Simulation summary

| formula | symmetry | theory | result |
|---|---|---|---|
| Ni2InSnO6 | R3 | DFT-HSE06 | computed single-spin-channel band gap 4.00 eV |
| Tl3OsBr2Cl6 | C2/m | r2SCAN+rVV10 | conduction-band density-of-states effective mass 6.7 m0; NC (300 K) 4.3e+20 per cm³; splitting between the lowest CB and the next like-spin CB 0.00 eV; effective mass of a hole (m*h) 2.6 m0; hole density-of-states effective mass 2.2 m0; effective density of states in the valence band at 300 K 8.2e+19 per cm³ |
| BaCa2LaPd | P4/mmm | DFT-r2SCAN | absorption cross section per particle volume (C_abs/V) for a small sphere immersed in water, 400 to 700 nm 38 μm²/μm³; absorption cross section per particle volume (C_abs/V) for a small sphere immersed in water, 700 to 1350 nm 7.8 μm²/μm³ |
| Sc3PdCu2In3 | P-62m | DFT-r2SCAN | V/N 18.8 Å³/atom |
| Na2Fe3Cl8 | R-3 | r2SCAN+U | energy above the ground-state hull 0.0 meV per atom; mass per unit volume 2.74 g/cc |
| EuTiO3Br | C2/m | DFT-r2SCAN | μ_0M_s 0.72 T |
| Y2Pd4Au3 | C2/m | DFT-r2SCAN | total DOS at the Fermi energy calculated with SOC 0.35 per eV per atom |
| KLaF4 | Pnma | DFT-r2SCAN | mean Bader atomic volume of potassium 18.7 Å³; mean Bader atomic volume of lanthanum 17.2 Å³; mean Bader atomic volume of fluorine 14.7 Å³ |